Calculated properties

La-Y-Al-In compound LaYAl<sub>2</sub>In<sub>2</sub> (space group P-3m1, No. 164) by mBEEF (remark: doubtful: it includes the strain energy of another functional's geometry) -> ΔH<sub>f</sub> -0.54 eV atom⁻¹
Mn-Co-In compound Mn<sub>2</sub>CoIn (space group F-43m, No. 216) by HISS (remark: not the ground state) -> computed band gap 0.00 eV
LaSc<sub>2</sub>In<sub>3</sub>N<sub>6</sub> (lanthanum scandium indium nitride) (space group P3m1, No. 156) by DSH -> computed band gap 1.60 eV
MgZnSe<sub>2</sub> (magnesium zinc selenide) (space group R-3m, No. 166) by PBEsol on HSE06 bands with spin–orbit coupling -> μ<sub>h</sub>,ab (300 K) 12.80 cm² V⁻¹ s⁻¹, hole mobility μ<sub>h</sub> along [001] at 300 K 5.889 cm² V⁻¹ s⁻¹, mean in-plane hole mobility at 300 K (plane of strain) 9.346 cm² V⁻¹ s⁻¹, hole mobility μ<sub>h</sub> normal to the plane of strain at 300 K 12.80 cm² V⁻¹ s⁻¹
BN (space group P-6m2), +0.5% uniaxial strain along [0001] by LDA -> energy relative to the unstrained structure -0.028 meV per atom, σ (uniaxial, tension positive) 0.147 GPa
RbK2TlBr4 (space group P2/m) by PBEsol -> electron effective mass 0.56 m_0
β-Mg<sub>2</sub>Si, +1.2% strain applied along the [001] axis by PBEsol -> frequency of the lowest Γ-point optical mode (negative values denote imaginary frequencies) 250.0 1/cm
Sc<sub>2</sub>YN<sub>3</sub> (scandium yttrium nitride) (space group Immm, No. 71) by LDA -> frequency of the lowest Γ-point optical mode (negative values denote imaginary frequencies) 150.2 1/cm
NbRh (space group P2/m) by PBEsol (remark: without LO-TO splitting) -> ω<sub>max</sub>(Γ) 214 1/cm
Hg<sub>2</sub>SeTe (space group P3m1, No. 156), same cell size and shape as Cd<sub>2</sub>SeTe by PET-MAD-S 1.6 (machine-learned potential) (remark: without LO-TO splitting) -> ω<sub>max</sub>(Γ) 177 1/cm
Na<sub>2</sub>LiAu<sub>3</sub>C<sub>6</sub> (sodium lithium gold carbide) (space group R32, No. 155) by PBEsol -> C33 480.6 GPa, C44 2.27 GPa, highest zone-center phonon frequency of the computed cell 1989 1/cm, isotropic Poisson ratio (VRH) 0.289
Nb2Ru3Sn2 (space group R3m) by r2SCAN (remark: doubtful: the gap is so narrow that the bands may be inverted) -> hole effective mass m<sub>h</sub>* harmonically averaged over directions 0.969 m_0